First-principles data

Within r2SCAN meta-GGA, La3CoGa10 (Pmmm) is found to have an interband ε2 (0.5 eV) of 54, an interband ε2 (0.75 eV) of 36, an interband ε2 (1 eV) of 27, an interband ε2 (1.25 eV) of 26, an interband ε2 (1.5 eV) of 25 and an interband ε2 (2 eV) of 23.
Sr2MgZn6 (P-3m1, trigonal) was studied in r2SCAN meta-GGA, where its interband ε2 (3 eV) equals 5.8 and its interband ε2 (5 eV) equals 2.9.
Mg2Ni2Zn (P4/mbm, tetragonal) was studied in r2SCAN meta-GGA, where its interband ε2 (0.5 eV) equals 22, its interband ε2 (0.75 eV) equals 17, its interband ε2 (1 eV) equals 25, its interband ε2 (1.25 eV) equals 23, its interband ε2 (1.5 eV) equals 18 and its interband ε2 (2 eV) equals 17.
Within r2SCAN meta-GGA, RhIr2Cu (P4mm, tetragonal) is found to have an interband ε2 (0.5 eV) of 162, an interband ε2 (0.75 eV) of 110, an interband ε2 (1 eV) of 103, an interband ε2 (1.25 eV) of 77, an interband ε2 (1.5 eV) of 45 and an interband ε2 (2 eV) of 33.
Within r2SCAN meta-GGA, Ca2AuSn (Amm2, orthorhombic) is found to have an interband ε2 (0.5 eV) of 27, an interband ε2 (0.75 eV) of 15, an interband ε2 (1 eV) of 13, an interband ε2 (1.25 eV) of 17, an interband ε2 (1.5 eV) of 17 and an interband ε2 (2 eV) of 15.
Pt2Te4Cl (R-3m, rhombohedral) was studied in r2SCAN+rVV10, where its interband ε2 (0.5 eV) equals 39, its interband ε2 (0.75 eV) equals 15, its interband ε2 (1 eV) equals 12, its interband ε2 (1.25 eV) equals 22, its interband ε2 (1.5 eV) equals 24 and its interband ε2 (2 eV) equals 26.
V4MnRu5 (P4/mmm, tetragonal) was studied in r2SCAN meta-GGA, where its interband ε2 (0.5 eV) equals 72, its interband ε2 (0.75 eV) equals 44, its interband ε2 (1 eV) equals 41, its interband ε2 (1.25 eV) equals 42, its interband ε2 (1.5 eV) equals 40 and its interband ε2 (2 eV) equals 40.
Within r2SCAN meta-GGA, NbMo5 (C2/m, monoclinic) is found to have an interband ε2 (3 eV) of 22 and an interband ε2 (5 eV) of 20.